Simulation summary

With optB86b-vdW, we obtain for rhombohedral GaPt2PdSc4 (space group #166) (+1.5% strain applied along the [0001] axis) a mean density of states in a window of roughly ±0.2 eV centred on EF of 0.607 states/eV per atom. With PBEsol, we obtain for In3GaAs2Sb2 (space group Pmm2) a lowest optical-branch frequency at the BZ center (negative for an imaginary mode) of 36.71 1/cm. With PBEsol, we obtain for TiNiCo2 (space group P4/mmm) a volume per atom of 11.1 A^3/atom. With PBEsol, we obtain for ZrTa3C4 (space group Pm-3m) a volume per atom of 11.3 A^3/atom. Calculations on hexagonal PdCaO3 (space group #186) with AM05 yield a calculated lowest direct band-gap energy E_dir of 1.712 eV. With HSE06, we obtain for cubic Mg5La (space group #216) a mean density of states in a window of roughly ±0.2 eV centred on EF of 0.470 states/eV per atom. With LDA, we obtain for tetragonal MoSiC2 (space group #115) a volume per atom of 11.4 A^3/atom. Calculations on tetragonal FeSiAl (space group #107) with r2SCAN yield a volume per atom of 12.1 A^3/atom. Calculations on orthorhombic dimolybdenum carbide (space group #60) (+1.5% biaxial strain in (100), no Poisson relaxation) with HISS yield a mean density of states in a window of roughly ±0.4 eV centred on EF of 0.401 states/eV per atom, a strain energy of 12.72 meV per atom and an average in-plane stress (tensile positive) of 10.91 GPa. Calculations on CdGa4P4Se (space group R3m) with r2SCAN yield an average electron effective mass of 0.15 m0. With r2SCAN, we obtain for FeNi2Al3 (space group P4/mmm) a reflectance R at λ = 589 nm of 46.36 %, a real refractive index (589 nm) of 2.432, an extinction coefficient κ (λ = 589 nm) of 2.521, a real refractive index (193 nm) of 2.157 and an extinction coefficient κ (λ = 193 nm) of 2.183. Calculations on rhombohedral Zn4CdLi3Pd4Ba4 (space group #160) with PET-OMat-S (machine-learned potential) (remark: without LO-TO splitting) yield a highest phonon wavenumber at q = 0 (without LO–TO splitting) of 315 1/cm. With r2SCAN, we obtain for triclinic Ni2Pt3 (space group #2) (ferromagnetic configuration) an a-axis length of 4.651 Å, a cell parameter along the b axis of 4.658 Å, a length of lattice vector c of 7.053 Å, a mass per unit volume of 17.03 g/cm3 and a mean distance to the closest neighbouring atom of 2.585 Å. Calculations on tetragonal AgW4 (space group #87) with SevenNet-l3i5 (machine-learned potential) yield a volume per atom of 16.5 A^3/atom. Calculations on tetragonal Pt4CaSrSb4 (space group #99) (under biaxial strain of +1.5% in the (001) plane) with PBEsol yield a volume per atom of 22.9 A^3/atom. Calculations on orthorhombic GaAlPd2Mg6 (space group #25) (-0.5% strain applied along the [010] axis) with HSE06 (remark: doubtful) yield a strain energy of 0.197 meV per atom. With PBEsol, we obtain for hexagonal Ag2Nb (space group #191) (sheared by +3.38% between the [0001] and [1-100] axes) a mean density of states in a window of roughly ±0.2 eV centred on EF of 0.316 states/eV per atom, an average Fermi velocity of 5.035 10⁵ m/s, a strain energy of 2.444 meV per atom and a τ_shear of 1.393 GPa. With LDA, we obtain for rhombohedral GaFe6Si (space group #166) (remark: doubtful: the result may owe much to the strain of another method's geometry) a mean density of states in a window of roughly ±0.2 eV centred on EF of 0.811 states/eV per atom and a spin polarisation near the Fermi level of -32.10 %. Calculations on trigonal Cu2LaMgSb2 (space group #164) with PBEsol yield a mean density of states in a window of roughly ±0.2 eV centred on EF of 0.357 states/eV per atom. Calculations on MgMnRu4Ga2 (space group P4/mmm) with PBEsol yield an a-axis length of 4.214 Å, a length of lattice vector c of 6.040 Å, a mass per unit volume of 9.644 g/cm3, a mean distance to the closest neighbouring atom of 2.574 Å, a shortest Mg nearest-neighbour distance of 2.631 Å and a maximum first-shell bond length around magnesium of 2.631 Å. Calculations on tetragonal AlFeGe (space group #107) with PBEsol yield a lowest optical-branch frequency at the BZ center (negative for an imaginary mode) of 202.4 1/cm. Calculations on rhombohedral Mn2PbMgTe4 (space group #160) with HSE12s (remark: not the ground state) yield a calculated band gap of 1.45 eV. Calculations on tetragonal Zn2Pb6TeSSe6 (space group #107) with SevenNet-0 (machine-learned potential) yield a ΔHf of -0.45 eV/atom. With vdW-DF-C09, we obtain for orthorhombic Fe3MnY2Ge4 (space group #21) a magnetic moment of 0.47 μ_B/atom.